We ran r2SCAN+rVV10 on antipolar ZrO2, orthorhombic, SG 61 (Pbca) (film constrained in plane to the (111) net of the polar phase, biaxially strained by -1%, in its own energetically favored orientation) and found that its mean Bader charge on Zr atoms is 2.69 e and its mean Bader charge on O atoms is -1.34 e.